Computed values

| Crystal | Symmetry | Case | Functional | Computed widest gap near the Fermi level [eV] | Computed gap between filled and empty levels [eV] |
|---|---|---|---|---|---|
| K2HfH6 | P-62m | rubidium-on-potassium substitution, 16.7% Rb | PBEsol | 3.652 | 3.652 |
| monoclinic ordered Hg<sub>0.25</sub>Zn<sub>0.75</sub>S<sub>0.75</sub>Te<sub>0.25</sub> | Cm | point defect Cd<sub>Hg</sub>, 1 in 4 | HSE06 | 0.934 | 0.934 |